Q: What does r2SCAN+SOC give for the neutral V_Te defect (site 3 of 6) in CdZn5Te6 (space group P1) (relative to the pure elements, supercell of 24 atoms) (remark: doubtful: it includes the strain energy of another functional's geometry)?
A: The formation energy is 3.42 eV.